Simulation summary

ordered NaHf1.5Zr0.5N3 (Cm)
functional: DFT-PBEsol
remark: doubtful
hole mass (harmonic mean over directions): 0.453 m_e

Bi2 Ge1 S1 Te3 (R3m)
functional: DFT (LDA)
remark: doubtful: the gap is so narrow that the bands may be inverted
hole mass (harmonic mean over directions): 0.164 m_e

dibarium pyrophosphate (C2/m)
functional: DFT (LDA)
remark: doubtful
hole mass (harmonic mean over directions): 2.777 m_e

Nb2 O7 Pb2 (Cmc21)
functional: DFT-r2SCAN
hole mass (harmonic mean over directions): 1.628 m_e

As2 Hg1 S4 (C2/m)
functional: DFT-r2SCAN
remark: doubtful
hole mass (harmonic mean over directions): 0.870 m_e

Fr1 Sc1 Te2 (P63/mmc)
functional: DFT-r2SCAN
hole mass (harmonic mean over directions): 0.384 m_e

F4 P1 Tl1 (C2)
functional: DFT-PBEsol
remark: doubtful
hole mass (harmonic mean over directions): 3.424 m_e

Pb2Sn2HgTe5 (Cm)
functional: BEEF-vdW
hole mass (harmonic mean over directions): 0.206 m_e

Ca2 O6 Sn1 Ti1 (Fm-3m)
functional: mBEEF
remark: doubtful
hole mass (harmonic mean over directions): 1.178 m_e

ordered KCuS0.5Se0.5 (Amm2)
functional: DFT-PBEsol
remark: doubtful
hole mass (harmonic mean over directions): 0.519 m_e

I5 In2 K3 (I4/mmm)
functional: DFT-PBEsol
hole mass (harmonic mean over directions): 0.345 m_e
shear modulus (Hill average): 6.23 GPa
Young's modulus (Hill average): 16.34 GPa
elastic constant C11: 23.16 GPa
elastic constant C12: 16.63 GPa

ordered Sc0.5In0.25Al0.25N (R-3m)
functional: optB86b-vdW
hole mass (harmonic mean over directions): 0.639 m_e

Al1 As2 Ga2 P1 (I-4m2)
functional: DFT-r2SCAN
hole mass (harmonic mean over directions): 0.206 m_e

Bi2 O1 Te2 (Cmc21)
functional: revTPSS
remark: doubtful
hole mass (harmonic mean over directions): 0.509 m_e

Co1 Si1 V1 (F-43m)
functional: DFT (LDA)
hole mass (harmonic mean over directions): 0.630 m_e
shear modulus (Hill average): 117.3 GPa
Young's modulus (Hill average): 299.3 GPa
elastic constant C11: 368.4 GPa
elastic constant C12: 148.8 GPa

Ag4 S4 Ti1 (I-42m)
functional: DFT-r2SCAN
hole mass (harmonic mean over directions): 0.955 m_e
highest zone-centre vibration of the computed cell: 393.7 cm⁻¹